Within HSE06+SOC, electrons as charge carriers in TeSe2 (R-3m) is found to have a (PF/τ)_max (300 K, abs(S) ≥ 100 μV/K) of 1.2 ×10¹⁰ W/(m K² s) and a (PF/τ)_max (600 K, abs(S) ≥ 100 μV/K) of 3.6 ×10¹⁰ W/(m K² s). RuMgO4 (Pnc2) was studied in DFT (r2SCAN), where its net spin moment equals 0.00 μB/atom.